Computed values

Q: What does hybrid DFT (HSE06) give for the neutral Ag vacancy in Zn4Ag (space group No. 139) (25-atom cell)?
A: The N(E) within ~0.4 eV of EF is 0.237 states/eV per atom.